Computed values

crystal, space group, system, method, remark, "distance from the P atom to its nearest neighbour, Ca (charge -5) [Å]", displacement of the P atom from the lattice site (charge -5) [Å]
CaF2, Fm-3m, P on Ca's site, HSE06, this charge state isn't settled, 2.77, 1.31